Calculated properties

compound, space group, functional, B0 [GPa], measured
AuCu5Sn2, I4/mmm, MACE-MPA-0 (machine-learned potential), 110, -
MgV2S4, C2/m, SevenNet-l3i5 (machine-learned potential), 73, -
YRhGe3, "I4mm, no. 107", PET-MAD-S 1.6 (machine-learned potential), 99, -
CsCl-type CaPd, "Pm-3m, no. 221", DFT-PBEsol, 64, -
K2AcLaO4, "P2/m, no. 10", MACE-MPA-0 (machine-learned potential), 58, -
In2AlGaO6, Cm, HSE06+D3(BJ), 80, -
SrSnTeO6, "P312, no. 149", hybrid DFT (HSE06), 99, -
powellite (calcium molybdate), -, PET-OMAD-S (machine-learned potential), 81, "bulk modulus 80.5 GPa (single crystal, 298 K, Reuss value from single-crystal elastic constants)"